First-principles data

* monoclinic Bi2HgS4 in C2/m, No. 12: r2SCAN+rVV10 volumetric mass density 6.20 g/cm³, energy above the lowest-energy combination of other phases 52 meV per atom, cohesive energy of the solid 2.94 eV/atom [experimental value: Bi2HgS4 (grumiplucite, C2/m): density 7.02 g/cm³ (calculated from X-ray cell)]
* triclinic TiV9O25 in P-1, No. 2: HSE volumetric mass density 3.06 g/cm³, energy above the lowest-energy combination of other phases 63 meV per atom
* rhombohedral Gd4IrTe3 in R-3m, No. 166: r2SCAN+rVV10 volumetric mass density 8.78 g/cm³, energy above the lowest-energy combination of other phases 59 meV per atom, cohesive energy of the solid 5.42 eV/atom, density of states at the Fermi energy 0.55 per eV per atom
* SrNi2Ge2 in I4/mmm, no spin: r2SCAN+rVV10 volumetric mass density 6.63 g/cm³, cohesive energy of the solid 4.51 eV/atom, density of states at the Fermi energy 0.60 per eV per atom
* FeCoB8 in P2/m: r²SCAN volumetric mass density 4.66 g/cm³, cohesive energy of the solid 5.95 eV/atom, density of states at the Fermi energy 0.19 per eV per atom
* LiCaB9 in C2/m: r²SCAN volumetric mass density 2.22 g/cm³, energy above the lowest-energy combination of other phases 18 meV per atom, cohesive energy of the solid 5.76 eV/atom
* orthorhombic Zn2Ta3O5N3 in Cmc2_1, No. 36: GGA-PBEsol volumetric mass density 8.61 g/cm³, energy above the lowest-energy combination of other phases 113 meV per atom
* hexagonal CsSc15Zr6B24Sb6N6 in P-62m, No. 189: r²SCAN volumetric mass density 4.95 g/cm³, energy above the lowest-energy combination of other phases 69 meV per atom, cohesive energy of the solid 6.11 eV/atom, density of states at the Fermi energy 0.23 per eV per atom
* tetragonal SrTa2O6 (strontium metatantalate) in I4/mmm, No. 139: r²SCAN volumetric mass density 7.33 g/cm³, energy above the lowest-energy combination of other phases 50 meV per atom, cohesive energy of the solid 7.11 eV/atom
* tetragonal CsPtGa4Si2 in P4/mmm, No. 123: r²SCAN volumetric mass density 6.00 g/cm³, energy above the lowest-energy combination of other phases 118 meV per atom, cohesive energy of the solid 3.60 eV/atom, density of states at the Fermi energy 0.29 per eV per atom
* RuPt3 in R-3m: LDA volumetric mass density 19.87 g/cm³, energy above the lowest-energy combination of other phases 31 meV per atom, density of states at the Fermi energy 1.38 per eV per atom
* cubic Ba6Mg19Al4 in F-43m, No. 216: r²SCAN volumetric mass density 2.72 g/cm³, energy above the lowest-energy combination of other phases 60 meV per atom, cohesive energy of the solid 2.11 eV/atom, density of states at the Fermi energy 0.56 per eV per atom
* W7N9 in P63/mcm, no spin: r²SCAN volumetric mass density 13.91 g/cm³, cohesive energy of the solid 6.63 eV/atom, density of states at the Fermi energy 0.368 per eV per atom
* Bi5Ir2O12 in C2/m: r²SCAN volumetric mass density 9.79 g/cm³, energy above the lowest-energy combination of other phases 47 meV per atom, cohesive energy of the solid 4.27 eV/atom, density of states at the Fermi energy 0.24 per eV per atom
* rhombohedral Sc2Zr7O2N8 in R-3m, No. 166: r²SCAN volumetric mass density 6.36 g/cm³, energy above the lowest-energy combination of other phases 113 meV per atom, cohesive energy of the solid 7.02 eV/atom, density of states at the Fermi energy 0.19 per eV per atom
* monoclinic HfGeSe4 in P2_1/c, No. 14: r2SCAN+rVV10 volumetric mass density 6.00 g/cm³, energy above the lowest-energy combination of other phases 89 meV per atom, cohesive energy of the solid 4.43 eV/atom
* orthorhombic InBF4 (indium(I) tetrafluoroborate) in Pnma, No. 62: r2SCAN+rVV10 volumetric mass density 3.78 g/cm³, energy above the lowest-energy combination of other phases -97 meV per atom, cohesive energy of the solid 4.82 eV/atom
* HfGaAl2 in P4/mmm: r²SCAN volumetric mass density 7.53 g/cm³, cohesive energy of the solid 4.49 eV/atom, density of states at the Fermi energy 0.413 per eV per atom
* monoclinic Ir4GaGe3 in Pm, No. 6: GGA-PBEsol volumetric mass density 14.16 g/cm³, density of states at the Fermi energy 0.54 per eV per atom
* triclinic BaMoF6 in P-1, No. 2: r²SCAN volumetric mass density 4.96 g/cm³, energy above the lowest-energy combination of other phases -54 meV per atom, cohesive energy of the solid 4.96 eV/atom
* La16ThScZn18Si18 in P-6: r²SCAN volumetric mass density 5.78 g/cm³, energy above the lowest-energy combination of other phases 18 meV per atom, cohesive energy of the solid 4.10 eV/atom, density of states at the Fermi energy 0.54 per eV per atom
* triclinic Ti4Sb2Se3S8 in P-1, No. 2: r2SCAN+rVV10 volumetric mass density 3.79 g/cm³, energy above the lowest-energy combination of other phases 39 meV per atom, cohesive energy of the solid 4.53 eV/atom
* monoclinic PdPtF8 in C2, No. 5: r2SCAN+rVV10 volumetric mass density 6.19 g/cm³, energy above the lowest-energy combination of other phases -8 meV per atom, cohesive energy of the solid 3.20 eV/atom
* hexagonal PtAu in P-6m2, No. 187: r²SCAN volumetric mass density 19.87 g/cm³, cohesive energy of the solid 4.51 eV/atom, density of states at the Fermi energy 0.447 per eV per atom
* hexagonal Sr3CuAsTe2 in P6_3/mmc, No. 194: r2SCAN+rVV10 volumetric mass density 5.20 g/cm³, energy above the lowest-energy combination of other phases 52 meV per atom, cohesive energy of the solid 4.10 eV/atom
* orthorhombic V2O(BO3) in Pnma, No. 62: r²SCAN volumetric mass density 4.34 g/cm³, energy above the lowest-energy combination of other phases 8 meV per atom, cohesive energy of the solid 6.41 eV/atom, density of states at the Fermi energy 0.38 per eV per atom
* antiperovskite Sc3InN: r²SCAN volumetric mass density 4.95 g/cm³, cohesive energy of the solid 5.13 eV/atom, density of states at the Fermi energy 0.474 per eV per atom
* hexagonal Na3CoPt2Sn3 in P-62m, No. 189: r2SCAN+rVV10 volumetric mass density 8.01 g/cm³, energy above the lowest-energy combination of other phases 215 meV per atom, cohesive energy of the solid 3.64 eV/atom, density of states at the Fermi energy 0.39 per eV per atom
* tetragonal ThSbF in I4_1md, No. 109: r2SCAN+rVV10 volumetric mass density 9.03 g/cm³, energy above the lowest-energy combination of other phases 43 meV per atom, cohesive energy of the solid 5.81 eV/atom, density of states at the Fermi energy 0.02 per eV per atom
* hexagonal AlTaN2 in P6_3/mmc, No. 194: r²SCAN volumetric mass density 10.32 g/cm³, energy above the lowest-energy combination of other phases 102 meV per atom, cohesive energy of the solid 6.67 eV/atom, density of states at the Fermi energy 0.01 per eV per atom
* orthorhombic Ta3Ru12Ga10Ge in Amm2, No. 38: r²SCAN volumetric mass density 11.41 g/cm³, energy above the lowest-energy combination of other phases 24 meV per atom, density of states at the Fermi energy 0.23 per eV per atom
* rhombohedral KZr2O2N in R3m, No. 160: r²SCAN volumetric mass density 5.50 g/cm³, energy above the lowest-energy combination of other phases 54 meV per atom, cohesive energy of the solid 6.25 eV/atom, density of states at the Fermi energy 0.12 per eV per atom